Simulation summary

compound & system & method & remark & quadrupole coupling C_Q of ⁷¹Ga [MHz] \\
\hline
amorphous Ga2O3 & Ga atom (bonded to 5 O; 3.65 Å from the defect) at an O vacancy holding one H (charge +1; as H on metal; the missing O was bonded to 3 Ga; nearest metals Ga at 1.7 Å, Ga at 1.9 Å, Ga at 2.8 Å, Ga at 2.9 Å and Ga at 3.2 Å) & LAK on r2SCAN geometries & such values missed their lab check; a learned potential made the glass & -13.7 \\